First-principles data

## reaction MoH2(Cp)* → MoH2* + (Cp)* on Si-terminated Mo3Si(110)
optB88-vdW//rev-vdW-DF2 results
remark: the same calculation in rev-vdW-DF2 missed its lab check
reaction barrier measured from the adsorbed reactant: 2.27 eV

## gas-phase reaction AlH2F → AlHF + H
PBE0-D3(BJ) results
r(Al-H), leaving ligand, reactant geometry: 1.574 Å
total Mayer-Wiberg bond order to the leaving ligand: 0.90
relaxed force constant (1/compliance constant) of the scissile bond: 221 N/m
q_Bader(LG), reactant (LG = leaving group): -0.72 e
vertical bond dissociation energy, electronic energy only: 348 kJ mol⁻¹

## gas-phase dissociative electron attachment e⁻ + Ti(NEt2) → Ti + NEt2⁻
ωB97M-V//ωB97X-D3(BJ) results
remark: not checked against measurements; a ground state's spin is unsure
thermodynamic threshold energy at 0 K: 2.00 eV

## zinc blende GeSi (space group F4̄3m, No. 216), (B_Ge–V_Si) defect complex, an ordered alloy, charge 0, spin 1/2, about Cs symmetry, nucleus: Si with 4 Ge at 2.39 to 2.43 Å, 5.95 Å from the atom with the most spin, mean of 2 alike
DFT-HSE06 results
net spin within the atom's Voronoi cell: 0.031 electrons
spin-up minus spin-down s occupation in the atom's PAW sphere: 0.002 electrons
local p-channel spin population (PAW-sphere projection): 0.012 electrons

## diamond-cubic Ge (space group Fd-3m), Co on Ge's site, in its lowest form at each charge
DFT-HSE06 results
relaxation volume ΔV_rel of the 0 charge state: -2.2 Å^3
minimum dE_f/dε over defect orientations for biaxial tensile strain in the (001) plane, charge state 0: 8 meV/%
biaxial strain coefficient of the defect formation energy ((001) plane, tensile positive), highest value over all orientations, charge state 0: 22 meV/%
rate of change of the formation energy with uniaxial-stress tensile strain along [110], q = 0, lowest value over orientations: -23 meV/%
strain derivative of the defect formation energy for uniaxial stress along [110] (tensile strain positive), charge state 0, maximum over defect orientations: 34 meV/%

## c-Si (Fd-3m) at a substitutional Al doping level of 2.3×10²⁰ cm⁻³ (atomic fraction 0.463%), periodic dopants in the neutral charge state, lattice vectors of the r2SCAN-relaxed undoped host, spin-orbit effects omitted
DFT-r2SCAN results
remark: not checked against measurements
ΔE_VBM (doped minus undoped, host cores aligned): 0.049 eV
unfolded weight at the valence band edge Ev: 95 %
aluminum character of the valence band edge: 1.5 %
conduction-band shift ΔEc relative to the undoped crystal, aligned at the host cores: 0.016 eV
conduction-band-edge spectral weight after doping: 99 %
projection of the CBM state onto Al: 0.2 %

## an extra Ag atom in amorphous W4N, relaxed from the largest voids, mean over sites
RPBE on r²SCAN geometries results
remark: the same calculation in r2SCAN missed its lab check; a learned potential made the glass; the glass settled further at some sites; single hops understate the barrier to diffusion
single-hop diffusion barrier, easiest hop: 2.33 eV
solution energy at the saddle point of the lowest-barrier hop, relative to bulk Ag: 4.17 eV

## gaseous IrFCl3, name: trichlorofluoroiridium
ωB97M-V//ωB97X-D3(BJ) results
Ir-centred 5d character of the orbital holding the additional electron in the structurally relaxed anion: 65 %
Cl-centred 3p character of the orbital holding the additional electron in the structurally relaxed anion: 28 %
F-centred 2p character of the orbital holding the additional electron in the structurally relaxed anion: 6 %
root-mean-square (RMS) radius of the orbital occupied by the extra electron in the geometry-optimized anion: 1.7 Å

## bare (1̄11) surface of monoclinic HfO₂, ligand transfer O* + CF4 → O-CF3* + F*, which hands F to a top Hf atom (originally bonded to 6 O), 1.31 nm^2 surface supercell
transition-state theory on RPBE//r²SCAN+rVV10 results
remark: not checked against measurements
log10 of the reaction rate per free site (s⁻¹) from the gas at 1 Torr and 150 °C: -25.2
log10 of the reaction rate per free site (s⁻¹) from the gas at 1 Torr and 250 °C: -19.9
log10 of the reaction rate per free site (s⁻¹) from the gas at 1 Torr and 350 °C: -16.3

## the gas-phase dissociative electron attachment e⁻ + Ti(NCO)(OMe)3 → Ti(NCO)(OMe)2⁻ + OCH3
PBE0-D3(BJ)//ωB97X-D3(BJ) results
remark: not checked against measurements; a ground state's spin is unsure
thermodynamic threshold energy at 0 K: 3.18 eV

## clean Co(0001), MoCl5 adsorbed, simulation cell cross-section 0.84 nm²
transition-state theory on r²SCAN+rVV10 results
remark: the adsorbed molecule has a nearly broken bond
activation energy for molecular desorption from the Arrhenius equation at 250 °C: 4.62 eV
lg(A/s⁻¹) for desorption of the undissociated molecule, T = 250 °C: 17.4
common logarithm of k_des in s⁻¹ for the molecularly adsorbed species leaving intact at 150 °C: -37.7
common logarithm of k_des in s⁻¹ for the molecularly adsorbed species leaving intact at 250 °C: -27.1
common logarithm of k_des in s⁻¹ for the molecularly adsorbed species leaving intact at 350 °C: -20.0
common logarithm of k_des in s⁻¹ for the molecularly adsorbed species leaving intact at 450 °C: -14.8

## Sc–Sc pair (neutral atoms, isolated), lowest-energy state found, with respect to the isolated atoms
scalar-relativistic PBE0 results
remark: not checked against measurements
E_int at R = 1.8 Å: 1.371 eV
E_int at R = 2 Å: 0.162 eV
E_int at R = 2.2 Å: -0.229 eV

## interstitial H near the interface of monoclinic HfO2(001) on amorphous SiO2, 0.5 Å into the amorphous SiO2 from interface 1, bonded to 1 O at charge +1, bonded to 2 Hf at charge -1, Fermi level at the VBM of monoclinic HfO2, against H2 molecules
DFT-r2SCAN results
remark: one site in one model; the H stays a proton, with its electrons on the stack's own atoms; not checked against measurements
formation energy, charge state 0: 2.26 eV

## Ga dangling bond (two As and one O neighbours) near the interface of Al₂O₃ on Ga-terminated GaAs(001), 0.5 Å into the GaAs from interface 2, the lower cation-terminated (001) face of GaAs against Al2O3, total charge 0, reaction: Ga-H → bare Ga + H on a nearby anion
DFT-r2SCAN results
remark: one path at one site in one model; only H's modes are counted; not checked against measurements
ΔZPE of the forward barrier for H: -0.067 eV
zero-point energy contribution to the forward reaction barrier for deuterium: -0.047 eV
ZPE(transition state) − ZPE(final state) for hydrogen: -0.151 eV
zero-point energy correction to the reverse barrier for deuterium: -0.107 eV
ZPE correction to the reaction energy (H): 0.084 eV
zero-point energy correction to the reaction energy, with deuterium: 0.059 eV

## antipolar orthorhombic (Pbca) ZrO2 with Ga on 12.5% of the cation sites and Ta on 12.5% of the cation sites, stress-free, one quasi-random Zr24Ga4Ta4O64 cell
r²SCAN+rVV10 results
remark: not checked against measurements
calculated electronic band gap (counting any defect levels): 4.0 eV

## gaseous PH2Et, name: ethylphosphine
PBE0-D3(BJ)//ωB97X-D3(BJ) results
remark: not checked against measurements
first adiabatic ionization energy: 8.65 eV

## cubic Si (space group Fd3̄m, No. 227), primary Si recoil, 144-atom simulation box at 0 K, one trajectory at recoil energy 14.3 eV, 4 bonded Si neighbours, knock-on along [-0.6 1 -0.49] at 18° to the direction towards one of them, Si atom 2.2 Å forward along the recoil axis and 0.7 Å off it
r²SCAN molecular dynamics results
excess potential energy over the defect-free crystal at t = 3.43 fs: 0.99 eV
excess potential energy over the defect-free crystal at t = 5.82 fs: 3.12 eV
excess potential energy over the defect-free crystal at t = 8.52 fs: 6.27 eV
excess potential energy over the defect-free crystal at t = 12.06 fs: 7.36 eV
excess potential energy over the defect-free crystal at t = 17.61 fs: 4.36 eV
excess potential energy over the defect-free crystal at t = 25.41 fs: 5.42 eV

## Hf₀.₅Zr₀.₅O₂, polar orthorhombic phase (Pca21), (001) thin film, +1% epitaxial strain, one Hf₁₆Zr₁₆O₆₄ SQS supercell, lowest unconstrained path found for ferroelectric switching of 32 f.u.
HSE06 on r²SCAN+rVV10 geometries results
remark: not checked against measurements; the path passes a structure below both polar states; the saddle is unconfirmed
energy barrier to polarisation reversal, ΔEb: 11.8 meV per formula unit

## the gas-phase dissociative ionization e⁻ + Hf(NMe2)3(OiPr) → Hf(NMe2)2(OiPr)⁺ + NMe2 + 2 e⁻
r²SCAN-D4//ωB97X-D3(BJ) results
remark: not checked against measurements
thermodynamic threshold energy at 0 K: 9.22 eV

## 4H-CSi, Ir_Si, at a hexagonal (h) Si lattice site, total spin moment 0 μB in the +1 charge state and 1 μB in the 0 charge state
DD-r²SCAN results
remark: such values missed their lab check
PL FWHM (0 K, electron capture, initial charge +1): 0.38 eV
free-to-bound emission linewidth at 0 K (hole capture in charge state 0): 0.38 eV

## reaction NiCl₂(NH₃)(g) + e⁻ → NiCl(NH₃)(g) + Cl⁻(g)
CCSD(T)//ωB97X-D3(BJ) results
remark: not checked against measurements
thermodynamic threshold energy at 0 K: -0.32 eV

## gas-phase dissociative electron attachment e⁻ + InMe(Me-amd) → In(Me-amd) + CH3⁻, Me-amd: N,N'-dimethylacetamidinato
r²SCAN-D4//ωB97X-D3(BJ) results
remark: not checked against measurements
thermodynamic threshold energy at 0 K: 1.00 eV

## C (space group Fd-3m), Ce on C's site, neutral, 1e20 defects/cm³
PBEsol (partly with r²SCAN force constants) + T-matrix and Boltzmann transport results
remark: the same calculation in r2SCAN missed its lab check; from a small supercell, whose images affect the defect strongly
loss of lattice thermal conductivity (LTC) at 300 K: 84 %
extra thermal resistivity at T = 300 K: 2.2 m K/kW

## AlN (space group P6₃mc, No. 186), ordered substitutional alloy with Sc occupying 1/6 of the Al sites, hexagonal wurtzite, P31m-symmetric Al₅ScN₆ cell with no net charge, stretched along [0001], free of lateral and shear stress
DFT-r2SCAN results
volumetric strain at a tensile strain of 1%: 0.5 %
volumetric strain at a tensile strain of 2.5%: 1.4 %
volumetric strain at a tensile strain of 5%: 2.8 %
volumetric strain at a tensile strain of 7.5%: 4.4 %
volumetric strain at a tensile strain of 10%: 6.2 %
volumetric strain at a tensile strain of 12.5%: 8.0 %

## the reaction AlH3Cl* → AlH2Cl* + H* on Ru(0001)
optB88-vdW//rev-vdW-DF2 results
remark: the same calculation in rev-vdW-DF2 missed its lab check
reaction barrier measured from the adsorbed reactant: 0.09 eV

## layered hexagonal GaN (layers constrained to be planar) co-doped with 8.33% Mg on the cation sublattice and 8.33% O on the anion sublattice, fully relaxed, single Ga₄₄Mg₄N₄₄O₄ SQS
DFT-r2SCAN results
remark: not checked against measurements
a lattice parameter: 3.322 Å
c: 4.685 Å

## loss of one H atom from adsorbed CHOH to the surface, forming HCO* and H*, on Si-terminated TaSi₂(101̄2)
rev-vdW-DF2 results
remark: not checked against measurements; the surface itself rearranges
reaction energy for separately adsorbed reactants and products: -0.63 eV

## amorphous Ga2O3, O atom (bonded to 4 Ga; 2.63 Å from the defect) at interstitial H (charge -1; as H on metal; nearest metals Ga at 1.6 Å, Ga at 2.1 Å, Ga at 2.8 Å, Ga at 2.8 Å and Ga at 3.5 Å)
LAK on r²SCAN geometries results
remark: such values missed their lab check; a learned potential made the glass; usually not the lowest form at this charge
¹⁷O quadrupole coupling constant (C_Q): 2.41 MHz

## potassium–zinc neutral-atom pair in isolation, most stable electronic state found within the spin-unrestricted approach
scalar-relativistic r²SCAN results
net number of unpaired electrons at 1.8 Å: 1
net number of unpaired electrons at 2 Å: 1
net number of unpaired electrons at 2.2 Å: 1
net number of unpaired electrons at 2.4 Å: 1
net number of unpaired electrons at 2.6 Å: 1
net number of unpaired electrons at 2.8 Å: 1

## OH on Rh(211)
rev-vdW-DF2 results
net atoms-in-molecules (AIM) charge of the adsorbate: -0.42 e
work function change upon adsorption at one adsorbate per 1.07 nm²: 0.01 eV
highest adsorbate normal-mode frequency (harmonic approximation): 3599 cm-1

## Y-doped wurtzite Al₀.₇₅Sc₀.₂₅N with Y on 8.33% of cation sites, (0001) layer biaxially strained by -3%, one quasi-random Al₃₂Sc₁₂Y₄N₄₈ structure, one polar domain
DFT-PBEsol results
remark: the same calculation in r2SCAN+rVV10 missed its lab check
clamped-film piezoelectric coefficient d33,f along the film normal: 6.49 pm/V

## non-crystalline Ga-Zn oxide of metal composition Ga:Zn = 2:1, O atom (bonded to 3 Ga; 2.86 Å from the defect) at an O vacancy holding one H (charge -1; as H on metal; the missing O was bonded to 3 Ga; nearest metals Ga at 1.4 Å, Ga at 1.6 Å, Ga at 2.2 Å, Ga at 3.4 Å and Zn at 3.4 Å)
LAK on r²SCAN geometries results
remark: such values missed their lab check; a learned potential made the glass; metals trap two of the electrons, and in HSE06 such forms are almost never as stable as charge +1
¹⁷O quadrupole coupling constant (C_Q): 5.06 MHz